Calculated properties

Pb7Cl2F12 in P-6, #174 / r2SCAN / per-atom electron population of the occupied F(2p) states 5.6 / fluorine 2p band centre (filled states only, valence band top at zero) -2.82 eV
TaNbFe2Sb2 in Pm / r2SCAN / per-atom electron population of the occupied Ta(5d) states 4.0 / tantalum 5d band centre (filled states only, valence band top at zero) -2.25 eV / per-atom electron population of the occupied Nb(4d) states 4.3 / niobium 4d band centre (filled states only, valence band top at zero) -2.19 eV / per-atom electron population of the occupied Fe(3d) states 7.1 / iron 3d band centre (filled states only, valence band top at zero) -1.35 eV